Calculated properties

crystal  space group  system  theory  ionization energy [eV]
Tl4ZrTe4  R-3  (11-20) surface  r2SCAN+rVV10  4.2